[hybrid DFT (HSE06)] SiO₂ on a 4H-SiC(11̄00) substrate, Si atom (bonded to 3 O at 1.65 to 1.72 Å; 1.5 Å from the defect's centre; 5.5 Å into the amorphous SiO2 from the interface) at an O vacancy (charge 0; 4.6 Å into the amorphous SiO2 from the interface) in a stack (remark: one small model of the interface): IAO-derived net atomic charge q(Si) in the ground state = 1.39 e
[hybrid DFT (HSE06)] amorphous HfO₂ on an amorphous SiO₂ substrate, Si atom (bonded to 1 H at 1.45 Å and 3 O at 1.63 to 1.64 Å; bonded to the added H; 0.2 Å into the amorphous SiO2 from the interface) at interstitial H (charge -1; 0.4 Å into the amorphous SiO2 from the interface) in a stack (remark: one small model of the interface; includes a wider rearrangement of the stack): IAO-derived net atomic charge q(Si) in the ground state = 1.50 e
[hybrid DFT (HSE06)] amorphous SiO2 on amorphous InGaZnO4 (model 2), Si atom (bonded to 4 O at 1.58 to 1.78 Å; 2.8 Å from the defect's centre; 5.4 Å into the amorphous SiO2 from the interface) at an O vacancy (charge +2; 5.7 Å into the amorphous SiO2 from the interface) in a stack (remark: one small model of the interface; atoms move off their sites): IAO-derived net atomic charge q(Si) in the ground state = 1.86 e
[hybrid DFT (HSE06)] Si₃N₄/Si(111) interface, Si atom (bonded to 4 N at 1.69 to 1.90 Å; 3.3 Å from the defect's centre; 1.4 Å into the amorphous Si3N4 from the interface) at an N vacancy (charge +1; 1.2 Å into the amorphous Si3N4 from the interface) in a stack (remark: one small model of the interface; atoms move off their sites): IAO-derived net atomic charge q(Si) in the ground state = 1.46 e